Simulation summary

Calculations on the antimony–oxygen complex (Sb_Si–O_i) in Si (charge +1, C1 but nearly Cs symmetry, local vibrational mode: the highest of 2, an asymmetric Si-O-Si stretch) with DFT-r2SCAN yield a wave number within the harmonic approximation of 1165 cm-1, a harmonic frequency calculated in the 64-atom host supercell with one k-point of 1151 cm-1 and a harmonic vibrational frequency with ¹⁸O substituted for ¹⁶O at the defect O atom of 1111 cm-1.
With rev-vdW-DF2, we obtain for the band of the Si-O stretch of O bonded to Hf and Si (mixed with the symmetric Hf-O stretch of O bonded to Hf and Si; the higher in wavenumber of 2 such; one mode per cell) at the reacting site after the step Hf-O-H* + SiCl4 → Hf-O-SiCl3* + HCl (earlier: HfCl4 binds at O-H and loses Cl as HCl, then H2O replaces the grafted group's Cl with OH, releasing HCl (three times)) on α-cristobalite SiO2(101) with 4.9 single silanols per nm² (1.6 nm² cell) (remark: such values missed their lab check in r2SCAN+rVV10; the product may have lower forms) a wave number (harmonic) of 1036 cm-1.